Calculated properties

Formula  Case  Functional  Ionisation energy [eV]
B-Ta₂O₅  (20-1) facet, O termination above O (out of 3 O), Ta, O, 2 O (out of 3 O) and Ta, from the bulk band edges  HSE06 hybrid DFT  10.5